DFT results

formula  case  functional  remark  result
Ti(OH)3-OSi(OH)3 + OH⁻ reaction in water (Ti–O bond breaking, Ti silicate cluster model)  3 further explicit waters, etchant at 1 mol/L, hydrolysis  ωB97M-V/SMD//B3LYP-D4  this method missed its lab check; the vibrations don't confirm a saddle; includes the metal's uptake of water; the metal may hold too few waters; forms with a further bridge, which can be much lower, were left out  relative Gibbs free energy of the Ti–O cleavage TS at 25 °C (separated reactants = 0) -20.0 kJ/mol
NH3-mediated oxidation of the Ge-H linkage of cluster GeH(SiH3)2-H (SiGe model) by H2O2 in H2O  3 further explicit waters, etchant at 1 mol/L, its parts already together, one-step oxidation  ωB97M-V/SMD//B3LYP-D4  this method missed its lab check; probably too high, as this functional overestimates saddles with a long O-O bond  ΔG‡ (separated-reactant reference), Ge-O and H-O formation with Ge-H and O-O rupture and H transfer, 25 °C 153.9 kJ/mol
GeH(GeH3)2-GeH3 as a germanium cluster model, Ge-Ge bond oxidized by H2O2(aq) with HCl(aq)  3 further explicit waters, etchant at 1 mol/L, its parts already together, one-step oxidation  ωB97M-V/C-PCM//B3LYP-D4  this method missed its lab check; probably too high, as this functional overestimates saddles with a long O-O bond  Gibbs free energy of activation from the separated reactants, 2 × Ge–O formed, Ge–Ge and O–O broken, H transferred, T = 25 °C 157.0 kJ/mol
Sn–N bond breaking by OH⁻(aq) in the SnF3-NHSn(OH)3 cluster model of an oxidized Sn nitride surface  3 further explicit waters, etchant at 1 mol/L, hydrolysis  ωB97M-V/C-PCM//B3LYP-D4  this method missed its lab check; no saddle was found, so a constrained structure stands in for it; includes the metal's uptake of water; the metal may hold too few waters; forms with a further bridge, which can be much lower, were left out  relative Gibbs free energy of the Sn–N cleavage TS at 25 °C (separated reactants = 0) -188.2 kJ/mol
the aqueous oxidation of the Ge-Ge bond of GeH2(GeH3)-GeH3 (a cluster model of germanium) by H2O2 with F⁻  3 further explicit waters, etchant at 1 mol/L, its parts already together, one-step oxidation  ωB97M-V/SMD//B3LYP-D4  this method missed its lab check  Gibbs free energy of activation from the separated reactants, 2 × Ge–O formed, Ge–Ge and O–O broken, H transferred, T = 25 °C 167.5 kJ/mol
aqueous cleavage of the Zn-O bond of Zn(OH)(H2O)2-OIn(OH)2(H2O) (a cluster model of an oxide of In, Ga, Zn or Sn, such as IGZO or ITO) by acid hydrolysis with H3O⁺  3 further explicit waters, etchant at 1 mol/L, hydrolysis  ωB97M-V/C-PCM//B3LYP-D4  this method missed its lab check; includes the metal's uptake of water; the metal may hold too few waters; forms with a further bridge, which can be much lower, were left out  relative Gibbs free energy of the Zn–O cleavage TS at 25 °C (separated reactants = 0) -46.6 kJ/mol; Gibbs free energy change from the separated reactants to the product complex at 25 °C -58.7 kJ/mol
the aqueous cleavage of the Ga-O bond of Ga(OH)2(H2O)-OZn(OH)(H2O)2 (a cluster model of an oxide of In, Ga, Zn or Sn, such as IGZO or ITO) by OH⁻  3 further explicit waters, etchant at 1 mol/L, hydrolysis  r2SCAN-D4/SMD//B3LYP-D4  this method missed its lab check; includes the metal's uptake of water; the metal may hold too few waters; forms with a further bridge, which can be much lower, were left out  relative Gibbs free energy of the Ga–O cleavage TS at 25 °C (separated reactants = 0) -11.7 kJ/mol
Nb–N bond breaking by OH⁻(aq) in the NbO(OH)2-NHNbO(OH)2 cluster model of an oxidized Nb nitride surface  3 further explicit waters, etchant at 1 mol/L, hydrolysis  ωB97M-V/SMD//B3LYP-D4  this method missed its lab check; includes the metal's uptake of water; the metal may hold too few waters; forms with a further bridge, which can be much lower, were left out  relative Gibbs free energy of the Nb–N cleavage TS at 25 °C (separated reactants = 0) -97.2 kJ/mol; Gibbs free energy change from the separated reactants to the product complex at 25 °C -165.1 kJ/mol